Calculated properties

Task: estimate the r2SCAN+rVV10 result for an unsupported (110) nanosheet comprising 6 cationic layers of t-ZrO2 (P42/nmc) (top and bottom surfaces each with 1 HF added per 26 Å², Miller indices of the 3.6 × 3.6 × 5.2 Å cell) (remark: not checked against measurements; it may have no barrier to the lower form; only metastable).
Answer: average cation Bader charge in cation layer 1 from the surface (averaged over both surfaces) 2.68 e, average cation Bader charge in cation layer 2 from the surface (averaged over both surfaces) 2.69 e and average cation Bader charge in cation layer 3 from the surface (averaged over both surfaces) 2.68 e

Task: estimate the LAK on r2SCAN geometries result for the R3m phase of InGaZnO4 with titanium impurities occupying 6.25% of the gallium lattice sites (7.7×10²⁰ per cm³) (crystal with separate Ga and Zn layers, neutral dopants in a periodic supercell, undoped r2SCAN lattice parameters, without SOC) (remark: the same calculation in HSE06 missed its lab check).
Answer: calculated doped-minus-undoped band gap difference using the host-like band edges 0.078 eV

Task: estimate the transition-state theory on rev-vdW-DF2//r2SCAN+rVV10 result for the reaction MoCl5 → MoCl4* + Cl* at a full inhibitor layer of acetone (bound by acetone → C3H5O* + ½ H2; 4.6 per nm²), less one molecule per cell, on bare molybdenum(110) (cell footprint 1.54 nm², gas pressure set to 10 Pa) (remark: not checked against measurements; from a constrained structure, not a true saddle; other bonds change too; the inhibitors move aside, over an unknown barrier; with estimated vibrations).
Answer: Arrhenius parameter E_a for the rate constant from the adsorbed state at 400 °C 1.13 eV, log10 k_fwd (k_fwd in s⁻¹, adsorbed reactant) at 400 °C 4.7, log10 of the back-reaction rate constant in s⁻¹ at 400 °C 8.7 and log10 of the site-normalized forward reaction rate in s⁻¹ at 400 °C, treating the reaction as irreversible 4.0

Task: estimate the r2SCAN meta-GGA result for a free-standing [111] nanowire (d = 0.85 nm) of nickel monoaluminide (NiAl) (space group #221) (24 atoms/cell, cell formula Al12Ni12) (remark: not checked against measurements).
Answer: energy per atom relative to the bulk crystal at 0 K 0.743 eV per atom and energy relative to bulk, normalised to the nominal surface area (T = 0 K) 2.16 J/m^2

Task: estimate the ωB97M(2)//PBE0-D3(BJ) result for the gas-phase reaction La(iPr-amd)3 + H2O → La(OH)(iPr-amd)2 + HiPr-amd (iPr-amd: N,N'-diisopropylacetamidinato) (remark: not checked against measurements).
Answer: heat of reaction at 298 K (ΔH, negative if exothermic) 26.5 kJ mol⁻¹

Q: What does rev-vdW-DF2 give for Br2/Cu(111), clean surface (coverage 1.14 per nm², reacted: split into 2 × Br (on Cu), 1 Br-Br bond opened) (remark: the same calculation in r2SCAN+rVV10 missed its lab check)?
A: The adsorption energy of the reacted state relative to the gas-phase molecule (negative if exothermic) is -3.71 eV.

Task: estimate the r2SCAN+rVV10 result for a rearranged OH-bearing amorphous Al2O3 surface at an adsorbed HCl coverage of 0.9 nm⁻² (lateral cell area of 1.11 nm²) (remark: a rebuilt layer, which a real surface needn't reach; one patch of a glass that a learned potential made).
Answer: mean atoms-in-molecules (AIM) charge by Bader partitioning for added Cl with Al coordination number 1 -0.85 e and average Cl–Al distance for added Cl with 1 bonded Al neighbours 2.177 Å

Task: estimate the r2SCAN meta-GGA result for an In atom (bonded to 6 O; 3.32 Å from the defect) at an O vacancy (charge 0; the missing O was bonded to 1 In, 1 Ga and 2 Zn; nearest metals In at 1.7 Å, Zn at 1.9 Å, Zn at 2.1 Å, Ga at 2.6 Å and In at 3.3 Å) in amorphous InGaZnO4 (a-InGaZnO4) (remark: such values missed their lab check, which had only other elements; a learned potential made the glass).
Answer: ¹¹⁵In NMR quadrupolar coupling parameter C_Q 128 MHz and EFG asymmetry parameter η 0.76

Q: What does binary-encounter-Bethe (BEB) theory on Hartree-Fock orbitals with an ωB97M-V threshold give for gaseous CoCl2(NCMe) (name: (acetonitrile)dichlorocobalt) (remark: not checked against measurements; Hartree-Fock's electronic state may differ from DFT's)?
A: The k_ion (Maxwellian electrons, k_BT = 2 eV) is 3.4e-16 m³/s, the k_ion (Maxwellian electrons, k_BT = 3 eV) is 2.9e-15 m³/s, the k_ion (Maxwellian electrons, k_BT = 5 eV) is 1.9e-14 m³/s and the k_ion (Maxwellian electrons, k_BT = 10 eV) is 1e-13 m³/s.

Q: What does HSE06 ΔSCF on r2SCAN+rVV10 geometries give for an In atom (in C2H6In; bonded to 2 C, and to As of the surface) of reacted InMe3 (split into C2H6In (on As) and CH3 (on Ga)) on clean (110) surface of GaAs (areal coverage of 0.74 per square nanometer) (remark: its lab check passed, but had no case like this; its calibration, in a metal, may not carry over; other products may be lower)?
A: The In 3d5/2 BE (vs. E_vac of the adsorbate-free surface, one-point calibration to experiment) is 449.74 eV.

Q: What does rev-vdW-DF2 give for the band of the O-H stretch of OH bonded to Ge (4 modes per cell) at the reacting site before the step O-H* + SiMe3(NMe2) → O-SiMe3* + HNMe2 on 2×1-reconstructed (100) face of germanium with each row consisting of identically oriented OH–Ge–Ge–H dimers (lateral cell size 1.3 nm²)?
A: The intensity-weighted average harmonic wavenumber is 3622 cm^-1.

Q: What does DD-PBE0 give for substitutional N at the O site in a-InGaZnO with In:Ga:Zn = 2:1:2 (original O-site coordination: 1 Ga + 2 In at 1.90, 2.04 and 2.11 Å, respectively) (remark: a learned potential made the glass; not checked against measurements, and a related check on crystals missed; a single hole may be bound too weakly; one site in one model)?
A: The E_c − ε(1+/0) is 1.04 eV, the E_c − ε(0/1-) is 1.58 eV, the ε(1+/0) − E_v is 2.03 eV and the ε(0/1-) − E_v is 1.49 eV.